DFT results

[r2SCAN+rVV10] bare Ru(0001) surface, reaction Hf(NMe2)4 → C8H23HfN4* + H* (by C-H scission; Hf(NMe2)4 = tetrakis(dimethylamido)hafnium) at a full inhibitor layer of benzenethiol (bound by PhSH → C6H5S* + ½ H2; 1.9 per nm²), less one molecule per cell,, in-plane cell area 1.57 nm²: Bader charge of the reacting Ru atom at the transition state = 0.07 e, Bader charge of the reacting C atom at the transition state = 0.22 e, Bader charge of the reacting H atom at the transition state = -0.03 e